Calculated properties

At the DFT (LDA) level, anatase TiO2 with 2 Y for Ti and 1 Mo for Ti in 8 formula units (lowest arrangement found, stress-free, space group P1, the ideal anatase cell's axes a ≤ b, single domain at 0 K and fixed strain) (remark: the same calculation in r2SCAN+rVV10 missed its lab check; the anatase cell is partly reconstructed; the cell is polar, so this may be a frozen ferroelectric's response) shows a ⟨εs⟩ of 45.4, a static εr (E ∥ a) of 27.3, a static dielectric constant along b of 92.5 and a static dielectric tensor component εcc of 16.5.
According to DFT-PBEsol, polar orthorhombic (Pca21) Hf0.5Zr0.5O2 with Gd on 6.25% of the cation sites and compensating vacancies on 1.56% of the O sites ((001) film at 0% biaxial strain, one quasi-random Hf15Zr15Gd2O63 cell) (remark: not checked against measurements) has an average clamped static dielectric constant of 24.4, an out-of-plane static dielectric constant at fixed strain of 25.8, a ⟨ε∞⟩ of 5.26, a static dielectric constant along the long a axis at fixed strain of 21.2, an ε22^S (static) of 26.1 and an εcc(0) at fixed strain, c being the polar axis of 25.8.
According to r²SCAN+rVV10 with PBEsol's Born charges and ε∞, a perovskite superlattice with SrTiO3 and CaTiO3 layered parallel to the (110) plane (1 and 1 cation planes in turn, stress-free, space group P42mc, pseudocubic axes a ≤ b, single domain at 0 K and fixed strain) (remark: this method missed its lab check; the cell is polar, so this may be a frozen ferroelectric's response; omits the quantum motion that keeps real SrTiO3 non-polar) has a ⟨εs⟩ of 115, a static εr normal to the layers of 151, a static εr (E ∥ a) of 151, a static dielectric constant along b of 151 and a static dielectric tensor component εcc of 42.3.
According to DFT (LDA), neodymium-doped HfO2 in the polar Pca2_1 phase, Nd on 6.25% of cation sites with compensating V_O on 1.56% of O sites ((111) film at -2% biaxial strain, one quasi-random Hf30Nd2O63 cell) (remark: not checked against measurements) has an average clamped static dielectric constant of 21.5, an out-of-plane static dielectric constant at fixed strain of 23.3, a ⟨ε∞⟩ of 5.12, a static dielectric constant along the long a axis at fixed strain of 18.9, an ε22^S (static) of 22.6 and an εcc(0) at fixed strain, c being the polar axis of 22.9.
According to DFT-r2SCAN, indium and niobium co-doped tetragonal-phase ZrO2 (P42/nmc), at 12.5% and 12.5% of cation sites, respectively (stress-free, one quasi-random Zr24In4Nb4O64 cell) (remark: the same calculation in r2SCAN+rVV10 missed its lab check; functionals disagree widely) has an average clamped static dielectric constant of 71.5, a smallest principal component of the clamped static dielectric tensor of 18.4, an intermediate principal value of the clamped static dielectric tensor of 73.3 and a maximum principal static dielectric constant, strain-clamped of 122.7.
According to DFT-r2SCAN, polar o-HfO2 with 3.12% of the cations replaced by Ce (stress-free, one quasi-random Hf31CeO64 cell) has an average clamped static dielectric constant of 22.2, a static dielectric constant along the long a axis at fixed strain of 19.7, an ε22^S (static) of 24.3 and an εcc(0) at fixed strain, c being the polar axis of 22.8.
At the r²SCAN+rVV10 level, praseodymium-doped HfO2 in the polar Pca2_1 phase, Pr on 6.25% of cation sites with compensating V_O on 1.56% of O sites (stress-free, one quasi-random Hf30Pr2O63 cell) shows an average clamped static dielectric constant of 21.7, a static dielectric constant along the long a axis at fixed strain of 19.4, an ε22^S (static) of 22.9 and an εcc(0) at fixed strain, c being the polar axis of 22.9.
According to DFT-PBEsol, TiO2 in the rutile structure with Ce occupying 2 of the Ti sites in 8 formula units (one quasi-random cell, stress-free, space group P1, the ideal rutile cell's axes a ≤ b, single domain at 0 K and fixed strain) (remark: the same calculation in r2SCAN+rVV10 missed its lab check; the rutile cell is partly reconstructed; the cell is polar, so this may be a frozen ferroelectric's response; undoped rutile TiO2 comes out much too soft) has a ⟨εs⟩ of 64.2, a static εr (E ∥ a) of 71.5, a static dielectric constant along b of 61.5 and a static dielectric tensor component εcc of 59.7.
According to DFT-PBEsol, t-phase Hf0.5Zr0.5O2 (space group P42/nmc) (clamped to the polar phase's (111) plane at +1% biaxial strain, in its own lowest orientation, one quasi-random Hf16Zr16O64 cell) (remark: the same calculation in r2SCAN+rVV10 missed its lab check; functionals disagree widely) has an average clamped static dielectric constant of 76.3, a clamped out-of-plane static dielectric constant, with the fourfold axis tilted about 55° from the normal of 47.2, a smallest principal component of the clamped static dielectric tensor of 18.5, an intermediate principal value of the clamped static dielectric tensor of 66.2 and a maximum principal static dielectric constant, strain-clamped of 144.1.
At the r²SCAN+rVV10 level, tetragonal (P42/nmc) Hf0.5Zr0.5O2 with La on 6.25% of the cation sites and P on 6.25% of the cation sites (stress-free, one quasi-random Hf14Zr14La2P2O64 cell) (remark: this method missed its lab check; the tetragonal cell is distorted, and is tetragonal only on average; the cell is held, and may deform if free) shows an average clamped static dielectric constant of 45.1, a smallest principal component of the clamped static dielectric tensor of 24.4, an intermediate principal value of the clamped static dielectric tensor of 47.6 and a maximum principal static dielectric constant, strain-clamped of 63.2.
According to DFT (LDA), tetragonal ZrO2 (P42/nmc) whose cation sites are 6.25% Al and 6.25% Ga and whose O sites are 3.12% vacant for charge compensation (stress-free, one quasi-random Zr28Al2Ga2O62 cell) (remark: the same calculation in r2SCAN+rVV10 missed its lab check; the tetragonal cell is distorted, and is tetragonal only on average) has an average clamped static dielectric constant of 28.6, a smallest principal component of the clamped static dielectric tensor of 21.4, an intermediate principal value of the clamped static dielectric tensor of 29.0 and a maximum principal static dielectric constant, strain-clamped of 35.3.
According to DFT-HSE06, Sm-doped, O-deficient tetragonal HfO2 (P42/nmc) with Sm on 12.5% of cation sites and compensating vacancies on 3.12% of O sites (stress-free, one quasi-random Hf28Sm4O62 cell) (remark: the same calculation in r2SCAN+rVV10 missed its lab check; the tetragonal cell is distorted, and is tetragonal only on average; nearer to cubic than to tetragonal) has an average clamped static dielectric constant of 30.0, a smallest principal component of the clamped static dielectric tensor of 24.4, an intermediate principal value of the clamped static dielectric tensor of 29.1 and a maximum principal static dielectric constant, strain-clamped of 36.6.